{"formula": "reaction RhO(Cp)* → Rh(Cp)* + O* on Rh(100)", "xc": "r2SCAN+rVV10//rev-vdW-DF2", "remark": "the same calculation in rev-vdW-DF2 missed its lab check; a bond is so stretched that an adsorbate may be little more than its pieces; the barrier may be far too high, as the path may not begin at the reactant's lowest pose", "activation energy (E_a) relative to the adsorbed reactant state [eV]": 0.67}
{"formula": "amorphous oxide of In and Zn in the atomic ratio 5:1", "case": "O atom (bonded to 4 In; 2.55 Å from the defect) at interstitial H (charge -1; as H on metal; nearest metals In at 1.8 Å, In at 2.1 Å, In at 2.8 Å, In at 3.1 Å and In at 3.2 Å)", "xc": "r2SCAN meta-GGA", "remark": "such values missed their lab check; a learned potential made the glass; usually not the lowest form at this charge", "oxygen-17 quadrupolar coupling C_Q [MHz]": -2.19, "EFG asymmetry parameter η": 0.58}